According to DFT (LDA), Cd₃ZnSe₃Te (Pm, monoclinic) (remark: doubtful: it includes the strain energy of another functional's geometry) has a formation energy of -0.49 eV/atom.